{"compound": "unsupported 5-cation-layer (111) slab cleaved from ferroelectric o-HfO2 (Pca21)", "system": "polar axis [001], NH occupying surface O sites at a coverage of 4 per 45 Å² on each face", "method": "r²SCAN+rVV10", "remark": "not checked against measurements", "effective CN in cation plane 1, counted from the surface toward which the polarization points": 5.7, "effective CN in cation plane 2, counted from the surface toward which the polarization points": 6.7, "effective CN in cation plane 3, counted from the surface toward which the polarization points": 6.6, "effective CN in cation plane 4, counted from the surface toward which the polarization points": 6.6, "effective CN in cation plane 5, counted from the surface toward which the polarization points": 5.9}